{"compound": "Ta₂Si", "space_group": "No. 140", "system": "freestanding nanowire (growth direction [100], diameter 0.45 nm), Ta₄Si₂ per period, 6 atoms in total", "method": "RPBE on rescaled r2SCAN geometries", "density of states at the Fermi level [states/(eV atom)]": 1.11}